1. CrP<sub>2</sub>W (P-6m2): DFT (r2SCAN) maximum phonon frequency ω<sub>max</sub> at the Gamma point (no NAC) 372 cm-1, wavenumber of the softest optical phonon 187 cm-1, rms vibrational wavenumber 267 cm-1
2. DyLiO<sub>6</sub>Ti<sub>2</sub> (Pmn2<sub>1</sub>): DFT (r2SCAN) volume 11 Å^3/atom
3. Mg<sub>2</sub>Y<sub>2</sub>Zn (I4/mmm): DFT (r2SCAN) E<sub>form</sub> -0.2 eV/atom
4. P<sub>2</sub>SrTc<sub>2</sub> (I4/mmm): DFT (PBEsol) theoretical density 6.48 g/cc, total density of states (TDOS) at E<sub>F</sub> 0.89 per eV per atom